DFT results

initially bare NiAl(110), after adsorbing 1.1 H per nm², 0.92 nm² cell by r2SCAN+rVV10 (remark: from a provisional projection) → mean H-Ni ICOHP (added H bonded to 1 Al and 2 Ni) -1.35 eV, mean H-Ni bond order ICOBI (added H bonded to 1 Al and 2 Ni) 0.17, mean H-Al ICOHP (added H bonded to 1 Al and 2 Ni) -2.10 eV, mean H-Al bond order ICOBI (added H bonded to 1 Al and 2 Ni) 0.29